| Crystal | Space group | Case | Method | Remark | Result |
|---|---|---|---|---|---|
| the gas-phase ion-pair formation e⁻ + Ta(O)H(OiPr)2 → TaH(OiPr)2⁺ + O⁻ + e⁻ | - | - | ωB97M-V//ωB97X-D3(BJ) | not checked against measurements | thermochemical threshold at 0 K 12.78 eV |
| Zr-substituted perovskite BaTiO3 (2 Zr on Ti sites per 8 formula units) | - | one quasirandom supercell, relaxed to zero stress, Cm, pseudocubic axes chosen so that a ≤ b ≤ c | PBEsol on r2SCAN+rVV10 geometries | not checked against measurements | average barium Born charge along a 2.76 e; average Born effective charge of Ba along the b axis 2.76 e; average c-axis Born charge of barium 2.83 e; average zirconium Born charge along a 6.67 e; average Born effective charge of Zr along the b axis 6.67 e; average c-axis Born charge of zirconium 6.26 e |
| gaseous MoMe(CO) | - | name: carbonyl(methyl)molybdenum | r2SCAN-D4//ωB97X-D3(BJ) | not checked against measurements; an electronic state is unsure | electron affinity (vertical) 0.69 eV |
| Ca2 Mg1 Pt2 | #71 | - | r2SCAN + Boltzmann transport | this method missed its lab check | a-axis phonon-limited resistivity at 373 K 10.3 μΩ cm; ρph along the b axis at 373 K 10.7 μΩ cm; electrical resistivity due to phonon scattering at 373 K, current along c 16.1 μΩ cm; average electrical resistivity over crystal directions at 373 K, phonon scattering only 11.9 μΩ cm |
| an O vacancy holding one H in amorphous In-Ga-Zn oxide (In:Ga:Zn = 3:2:1) | - | Fermi level at the conduction band minimum, against ½O2 and ½H2 | r2SCAN | a learned potential made the glass; not checked against measurements | standard deviation of the formation energy over sites, charge state +1 0.29 eV |
| W (110), bare | - | reaction HfCp2Cl2 → C10H9Cl2Hf* + H* (by C-H scission; HfCp2Cl2 = dichlorobis(cyclopentadienyl)hafnium) at a full inhibitor layer of aniline (bound by aniline → C6H6N* + ½ H2; 2.0 per nm²), lateral cell area: 1.48 nm² | r2SCAN+rVV10 | - | atoms-in-molecules (AIM) charge of the reacting C atom at the transition state -0.29 e; atoms-in-molecules (AIM) charge of the reacting H atom at the transition state -0.06 e |
| SiN(CH3)2* + H* → HN(CH3)2* + Si* on an Si-terminated Mo3Si(110) slab | - | - | RPBE//rev-vdW-DF2 | - | ETS − EIS, with the reactants adsorbed separately as the initial state 1.21 eV |
| surface reaction SiC(a) → C(a) + Si(a) on the Mo(110) facet | - | - | r2SCAN+rVV10//rev-vdW-DF2 | not checked against measurements | ΔrE for separately adsorbed species -0.41 eV |